Calculated properties

1. CoAl<sub>2</sub>Cr<sub>3</sub>S<sub>8</sub> (R3m): r²SCAN Cr NQCC (absolute value) 2.06 MHz, frequency of the uppermost Cr NQR line 1.10 MHz
2. BiGa<sub>2</sub>AlO<sub>6</sub> (C2/c): r²SCAN average volume of bismuth atoms by Bader partitioning 17.9 Å³, average volume of gallium atoms by Bader partitioning 9.5 Å³, average volume of aluminum atoms by Bader partitioning 3.5 Å³, average volume of oxygen atoms by Bader partitioning 15.8 Å³
3. CaMg<sub>2</sub>Pd<sub>2</sub> (I4/mmm): r²SCAN reflectivity (450 nm) 56 %, reflectivity (550 nm) 66 %, reflectivity (633 nm) 74 %, reflectivity (650 nm) 75 %
4. yttrium orthoborate (Pnma): r²SCAN hole effective mass along the b axis 0.88 m_0, m<sub>h</sub>* along a 3.8 m_0, m<sub>h</sub>* along c 4.2 m_0
5. SnGeSe2 (Pmn21): r2SCAN+rVV10 average QTAIM charge of Sn 0.90 e, average QTAIM charge of Ge 0.66 e, average QTAIM charge of Se -0.78 e
6. SrPdSbO<sub>6</sub> (P312): r²SCAN imaginary part of the interband dielectric function at 0.5 eV 8.8, imaginary part of the interband dielectric function at 0.75 eV 7.9, imaginary part of the interband dielectric function at 1 eV 2.7, imaginary part of the interband dielectric function at 1.25 eV 1.4, imaginary part of the interband dielectric function at 1.5 eV 0.87, imaginary part of the interband dielectric function at 2 eV 0.37
7. ordered Na<sub>2.5</sub>Li<sub>0.5</sub>FeCO<sub>7</sub>P (Pm): r2SCAN+U average volume of sodium atoms by Bader partitioning 8.3 Å³, average volume of lithium atoms by Bader partitioning 3.6 Å³, average volume of iron atoms by Bader partitioning 10.3 Å³, average volume of carbon atoms by Bader partitioning 3.5 Å³, average volume of phosphorus atoms by Bader partitioning 2.8 Å³, average volume of oxygen atoms by Bader partitioning 15.8 Å³
8. LiLaBe2H8 (P-3): r2SCAN shifted to the HSE06 gap photon energy at which the direct absorption coefficient reaches 1 μm⁻¹ 4.36 eV, calculated absorption onset energy minus bandgap 0.08 eV, photon energy at which the direct absorption coefficient reaches 10 μm⁻¹ 4.57 eV, α<sub>direct</sub> at λ = 589 nm 0.00 per μm, photovoltaic efficiency limit of a 0.5 μm film from direct optical transitions 0.0 %